Simulation summary

| crystal | symmetry | system | method | remark | result | observed |
|---|---|---|---|---|---|---|
| pseudobrookite-type Ti2MgO5 | - | - | GFN1-xTB (tight binding) | - | calculated smallest valence-to-conduction band gap at the same k-point 1.813 eV | band gap = 3.6 eV (298 K) |
| Al2BiLaO6 | I-42m | - | SevenNet-l3i5 (machine-learned potential) | - | ΔEf -2.68 eV per atom | - |
| Bi2LaCsO7 | P4/mmm | - | SevenNet-l3i5 (machine-learned potential) | - | C44 11.72 GPa; Poisson's ratio νH in the Hill approximation 0.306; polycrystalline longitudinal sound velocity 3.711 km/s; polycrystalline shear wave velocity 1.961 km/s; θD from the mean sound velocity 248.4 K | - |
| NiCoPt6Si8 | Cm | - | SevenNet-l3i5 (machine-learned potential) | - | cell volume per atom 14.6 Å^3/atom | - |
| SbB2As3 | P-6m2 | - | PBE+D3(BJ) | - | a 3.442 Å; lattice constant c 24.30 Å; density 4.904 g/cm3 | - |
| rutile SnO2 | P42/mnm | - | PW91 | - | calculated smallest valence-to-conduction band gap at the same k-point 0.962 eV | band gap = 3.5 eV (approximate) |
| Ti3Hf3N8 | Imm2 | - | PET-OMAD-S (machine-learned potential) | - | cell volume per atom 11.8 Å^3/atom | - |
| InAu4Sb | F-43m | - | RPBE | - | cell volume per atom 21.9 Å^3/atom | - |
| NiAs-type NbS | P63/mmc | - | rSCAN | doubtful: it includes the strain energy of another functional's geometry | E − E(P-6m2) 343.6 meV/atom | - |
| WS2 | - | freestanding sheet, +1% equibiaxial in-plane strain | DFT-PBE | - | electron affinity (EA) 4.05 eV | - |
| VMoSe4 | P-6m2 | with the lattice vectors of MoVS4 | DFT (LDA) | - | magnetic moment per atom 0.00 μB/atom | - |
| CuF2 | - | sheet | PBEsol+U | - | magnetic moment per atom 0.33 μB/atom | - |
| Bi2MnFeO6 | R3 | - | PET-OMat-S (machine-learned potential) | without LO-TO splitting | maximum zone-center phonon frequency (no LO-TO splitting) 545 cm-1 | - |
| tetragonal perovskite TiPbO3 | - | +2% biaxial strain parallel to (110), zero out-of-plane strain | MACE-MPA-0 (machine-learned potential) | - | strain energy per atom 6.407 meV/atom; ⟨σ∥⟩ (tension positive) 3.419 GPa | - |
| ordered Ta0.5Nb0.5N | P-6 | - | DFT (LDA) | doubtful: it includes the strain energy of another functional's geometry | ΔEf -1.56 eV per atom | - |
| CoBr2 | - | freestanding sheet | DFT (LDA) | - | largest local magnetic moment (spin contribution) 0.823 μB | - |
| ordered Sn0.5Si0.5C | P-4m2 | under biaxial strain of -0.5% in the (100) plane | GW (G₀W₀@PBE) | - | calculated smallest valence-to-conduction band gap at the same k-point 2.653 eV | - |
| ordered BaHf0.5Zr0.5O3 | P4/mmm | - | MACE-MPA-0 (machine-learned potential) | - | ΔEf -3.45 eV per atom | - |
| ZrSiO4 | P2 | - | DFT-PBEsol | - | average Zr-site bond length (4 nearest neighbors) 1.976 Å | - |
| GaCuCd4O6 | P2/m | - | DFT-PBE | - | cell volume per atom 12.3 Å^3/atom | - |
| BaCaF4 | R-3m | +1.5% biaxial strain in the (11-20) plane | DFT-PBEsol | - | cell volume per atom 16.6 Å^3/atom | - |
| KCsH4SO5 | Cm | - | DFT-PBE | - | density 2.493 g/cm3; mean nearest-neighbour (NN) spacing 1.493 Å; a 13.69 Å; unit-cell parameter b 6.044 Å; lattice constant c 4.729 Å; lattice parameter β (conventional cell) 101.2 degrees | - |
| ordered LiGa0.5Al0.5O2 | C2/m | - | DFT-PBE | doubtful | directional harmonic mean hole mass ⟨1/mh*⟩⁻¹ 1.171 m0 | - |
| ordered Ta0.5Nb0.5Co2 | F-43m | without spin polarization | DFT-PBEsol | - | a 6.636 Å; density 11.58 g/cm3; mean nearest-neighbour (NN) spacing 2.478 Å | - |
| ordered Sn0.125Si0.875 | P-43m | - | DFT-PBE | - | GH 53.72 GPa; Young's modulus (Voigt–Reuss–Hill average) 131.3 GPa; C11 133.4 GPa; C12 51.24 GPa; C44 64.30 GPa | - |
| tausonite (TiSrO3) | - | shear strain of +1.5% between the [110] and [001] directions | CHGNet 0.3.0 (machine-learned potential) | - | strain energy per atom 0.733 meV/atom; stress in shear 1.296 GPa | - |
| HfZr3Si3Ge | Pm | - | DFT-PBE | - | average Zr-site bond length (7 nearest neighbors) 2.799 Å | - |
| ZrSe2 | - | sheet | GFN1-xTB (tight binding) | - | calculated smallest valence-to-conduction band gap at the same k-point 0.681 eV | - |
| ordered ZnSe0.25Te0.75 | R3m | - | DFT-PBEsol | - | calculated smallest valence-to-conduction band gap at the same k-point 0.632 eV | - |
| WC-type NbN | P-6m2 | - | DFT-PBE | - | density 8.111 g/cm3; mean nearest-neighbour (NN) spacing 2.236 Å; a 2.961 Å; lattice constant c 2.882 Å; d_min(Nb–any atom) 2.236 Å | a = 2.95 Å (WC type, Nb-rich limit of homogeneity range); NbN (δ, cubic, B1 (rock-salt), Fm-3m): density = 8.47 g/cm³ (calculated from X-ray lattice constants) |
| SmS | Fm-3m | uniaxial [110] strain of -1% | DFT-PBEsol | - | magnetic moment per atom 2.92 μB/atom | - |
| ordered AlAs0.5Sb0.5 | R3m | - | PET-OMAD-S (machine-learned potential) | - | GH 31.19 GPa; Young's modulus (Voigt–Reuss–Hill average) 79.07 GPa; C11 102.5 GPa; C12 33.51 GPa; C13 31.56 GPa; C33 112.1 GPa | - |